DFT results

Within DFT-PBE, a B_Si center (next to 4 Si) in ordered Sn0.125Si0.875 (P-43m, cubic) (1 in every 28 substituted) is found to have a lattice parameter a of 5.558 angstrom, a mean distance between the dopant and its 4 nearest neighbours of 2.091 angstrom and a ΔV/V (per-atom volumes) of -2.893 %.
ordered In0.8Ga0.2As (Imm2, orthorhombic) was studied in DFT (r2SCAN), where its lattice parameter a equals 4.256 angstrom, its unit-cell edge length b equals 21.30 angstrom, its c-axis length equals 6.019 angstrom, its crystal density equals 5.500 g/cm^3, its ⟨dNN⟩ equals 2.569 angstrom and its mean As–neighbor distance (4 nearest neighbors) equals 2.609 angstrom.
Within DFT-PBEsol, a Br_Cl center in matlockite-type BaFCl (1 in every 8 substituted) is found to have a lattice parameter a of 4.383 angstrom, a c-axis length of 7.224 angstrom, a mean distance between the dopant and its 9 nearest neighbours of 3.330 angstrom and a ΔV/V (per-atom volumes) of 1.114 %.
Within DFT-PBEsol, AgInBi (Imm2) is found to have a lattice parameter a of 3.206 angstrom, a unit-cell edge length b of 4.233 angstrom, a c-axis length of 10.65 angstrom, a crystal density of 9.920 g/cm^3, a ⟨dNN⟩ of 3.084 angstrom and a shortest interatomic distance d_min of 3.028 angstrom.